Computed values

PET-OMat-S (machine-learned potential) gives LiYSSe (space group R3m, No. 160) an elastic stiffness c44 of 15.54 GPa, a Poisson's ratio νH in the Hill approximation of 0.269, a speed of sound (longitudinal, polycrystalline) of 4.358 km s⁻¹, a vt (polycrystal) of 2.449 km s⁻¹ and a ΘD (elastic) of 290.4 K. MACE-MPA-0 (machine-learned potential) gives AgAl6 (space group C2/m, No. 12) a shear modulus (VRH average) of 23.82 GPa, a Young's modulus (Voigt–Reuss–Hill average) of 65.18 GPa, a Poisson's ratio νH in the Hill approximation of 0.368, a speed of sound (longitudinal, polycrystalline) of 5.445 km s⁻¹, a vt (polycrystal) of 2.486 km s⁻¹ and a ΘD (elastic) of 327.0 K. r2SCAN gives D019 WCo3 a density of states within about 0.2 eV of the Fermi energy of 0.588 states/eV per atom, a spin polarization near EF of 18.57 % and a maximum local spin moment of 0.737 μB. r2SCAN gives LaAuZn2Ge (space group Imm2) a density of states within about 0.2 eV of the Fermi energy of 0.332 states/eV per atom, a polarization-averaged intraband plasma energy of 4.910 eV and an orientation-averaged ρλ product of 15.97 10⁻¹⁶ Ω m². r2SCAN gives IGZO (space group R3m, No. 160) a V/N of 12 Å^3/atom. r2SCAN+D3(BJ) gives ordered W0.25Mo0.75Se2 (space group P-6m2, No. 187) (-1.5% uniaxial strain along [11-20]) (remark: without LO-TO splitting) a highest Γ-point phonon frequency of 358 cm⁻¹. LDA predicts that CsMg4PAs2 (space group P4/mmm, No. 123) (+2% biaxial strain in the (100) plane) has a calculated Eg (direct) of 1.173 eV. PBEsol gives hafnium germanate (space group Pmn21, No. 31) (remark: doubtful: two programs disagree under PBEsol) an E_f of -2.6 eV per atom. PBE0 gives HgCd5S3Se3 (space group P3m1, No. 156) a calculated Eg (direct) of 1.889 eV. HSEsol predicts that RhCuTe4 (space group P2/m, No. 10) (+1.6% uniaxial strain along [100]) has a V/N of 25 Å^3/atom. r2SCAN gives cubic cesium tantalate a V/N of 14 Å^3/atom. r2SCAN predicts that NaAlSe2 (space group P-3m1) has a mean phonon thermal conductivity κph at a temperature of 300 K of 4.501 W m-1 K-1, a κ_lat ⊥ c at 300 K of 5.407 W m-1 K-1, a lattice thermal conductivity κL along c at 300 K of 2.691 W m-1 K-1 and an isotropic average of the lattice thermal conductivity tensor at 300 K in the absence of isotopic disorder of 4.586 W m-1 K-1. DD-r2SCANH predicts that ordered Ba0.25Sr0.75O (space group Cmmm, No. 65) has a calculated Eg (direct) of 5.185 eV. PBEsol predicts that IrPdNi2Si2 (space group P4mm, No. 99) has a density of states within about 0.2 eV of the Fermi energy of 0.357 states/eV per atom, a shear modulus (VRH average) of 76.97 GPa, a Young's modulus (Voigt–Reuss–Hill average) of 208.5 GPa, an elastic stiffness c11 of 286.7 GPa, an elastic stiffness c12 of 224.5 GPa and an elastic stiffness c13 of 184.9 GPa. PBEsol gives GaAl2As3 (space group Cmc21, No. 36) a V/N of 23 Å^3/atom. MS-B86bl predicts that RuCuGa2 (space group Fm-3m, No. 225) has a density of states within about 0.2 eV of the Fermi energy of 0.458 states/eV per atom and an average Fermi velocity of 6.503 10⁵ m/s. SevenNet-0 (machine-learned potential) predicts that Fe2Ni2In (space group R-3m, No. 166) has an E_f of 0.0 eV per atom. SevenNet-0 (machine-learned potential) predicts that ZrTi5O3 (space group P31m, No. 157) has an E_f of -1.8 eV per atom. PBEsol predicts that Fe3Ga (space group Immm, No. 71) (+2% uniaxial strain along [010], other dimensions held) has a min. optical phonon freq. at Γ (imag. as negative) of 130.8 cm⁻¹. PBEsol gives SrCaF2 (space group R-3m) a calculated bandgap energy of 0.0 eV. SevenNet-0 (machine-learned potential) gives Mg2BiSbO6 (space group R-3, No. 148) a V/N of 13 Å^3/atom. PBEsol predicts that RhNiAg4 (space group Pmmm, No. 47) has a net spin moment of 0.1 Bohr magnetons per atom. PET-MAD-S 1.6 (machine-learned potential) predicts that yttrium(III) selenide (space group C2/c, No. 15) has a min. optical phonon freq. at Γ (imag. as negative) of 53.51 cm⁻¹, a mean phonon thermal conductivity κph at a temperature of 300 K of 2.920 W m-1 K-1 and an isotropic average of the lattice thermal conductivity tensor at 300 K in the absence of isotopic disorder of 2.960 W m-1 K-1. SOGGA predicts that BaAgF6 (space group R-3m, No. 166) has a density of states within about 0.2 eV of the Fermi energy of 0.635 states/eV per atom.